Crystal & Space group & Theory & Result \\
\hline
CuF$_{4}$Sr & #140 & r²SCAN+U+rVV10 & mass density 4.52 g/cm^3; energy relative to the most stable decomposition products -8 meV atom⁻¹ \\
CdCu$_{2}$O$_{3}$ & #59 & r2SCAN & mass density 6.73 g/cm^3; energy relative to the most stable decomposition products 40 meV atom⁻¹; cohesive energy per atom 3.79 eV per atom \\
Ir$_{3}$Si$_{5}$Y$_{2}$ & #72 & LDA & mass density 9.30 g/cm^3; energy relative to the most stable decomposition products -40 meV atom⁻¹; DOS at E$_{F}$ 0.37 per eV per atom \\
Ho$_{2}$S$_{2}$Te & #71 & r2SCAN & mass density 5.85 g/cm^3; energy relative to the most stable decomposition products -4 meV atom⁻¹ \\